According to GGA-PBEsol, In3AlGa2P6 (P31m) (-1% biaxial strain in the (0001) plane) (remark: doubtful) has a static ε_r of 12.5.

According to GGA-PBE, Ag2TaNbO6 (Cm) has a mean atomic volume of 12.8 A^3/atom.